Ni-In-Sn compound Ni3In3Sn2 in Pmm2, orthorhombic by DFT-PBEsol → formation energy 0.03 eV/atom
Pt2Ni2GeSi3 in Pm, monoclinic, P = 5 GPa by DFT-PBEsol → lattice constant a 5.816 Å, lattice constant b 3.471 Å, lattice constant c 10.61 Å, density 10.30 g/cm³, mean distance to the nearest neighbour 2.337 Å, shortest distance from Ni to its first shell of neighbours 2.251 Å
ruthenium nickel silicide (RuNiSi2) in P21, monoclinic, +2% (001) biaxial strain by DFT-PBEsol → lattice constant a 4.650 Å, lattice constant b 4.695 Å, lattice constant c 4.482 Å, density 7.330 g/cm³, mean distance to the nearest neighbour 2.366 Å, shortest distance from Ni to its first shell of neighbours 2.332 Å
GeSn2C2 in R3m by MS2 → density of states within about 0.2 eV of the Fermi level 0.226 states/eV per atom
alpha-cesium chloride in Pm-3m, cubic, -0.75% (001) biaxial strain by DFT-PBEsol → mean electronic relative permittivity 2.997, long-wavelength refractive index (mean over directions) 1.731, birefringence (extraordinary less ordinary index) 0.002 [measured: unstrained CsCl (CsCl type, Pm-3m): electronic permittivity 2.6 (infrared reflectivity oscillator fit); unstrained CsCl (cubic, Pm-3m): refractive index 1.6418 (at 589 nm, 298 K)]
MgO in Pm-3n by DFT-PBEsol → calculated band gap 2.80 eV [measured: MgO (rock salt, Fm-3m): band gap 7.7 eV]
Mg2MnO4 in Pbam by DFT-r2SCAN → magnetic moment 0.43 μB/atom
HfGe2VO8 in C222, orthorhombic by DFT-PBE → density 5.871 g/cm³, mean distance to the nearest neighbour 1.933 Å, lattice constant a 5.373 Å, lattice constant b 9.840 Å, lattice constant c 5.378 Å, mean distance from the V site to its 6 nearest neighbours 1.949 Å
Mg3Hg2ZnSe6 in P3m1 by DFT-PBE → density 5.075 g/cm³, mean distance to the nearest neighbour 2.593 Å, lattice constant a 4.277 Å, lattice constant c 20.93 Å, mean distance from the Se site to its 4 nearest neighbours 2.620 Å
SnTa4C3Ge2 in P3m1 by PET-MAD-S 1.6 (machine-learned potential) (remark: doubtful: it relaxed to a cell whose proportions differ from the given one's by over 8%) → bulk modulus 138 GPa
calcium strontium titanium oxide (CaSrTi2O6) in P4mm, tetragonal, +3% (001) biaxial strain by revPBE → calculated band gap 1.82 eV
BiMnSbSe4, sheet by DFT-PBEsol → ionization potential 5.05 eV
tungsten molybdenum oxide (WMoO6) in P4cc, tetragonal, +1% (110) biaxial strain by revPBE → calculated band gap 0.48 eV
ZnSb2TiS6 in R3, rhombohedral by DFT-PBEsol → formation energy -0.63 eV/atom
indium sodium oxide (InNaO) in P4/mmm, tetragonal by SevenNet-l3i5 (machine-learned potential) → shear modulus (Hill average) 35.40 GPa, Young's modulus (Hill average) 80.61 GPa, highest zone-centre vibration of the computed cell 335.1 cm⁻¹
barium aluminum tin oxide (BaAl2SnO6) in R32, rhombohedral by DFT-PBEsol → hole mass (harmonic mean over directions) 1.066 m_e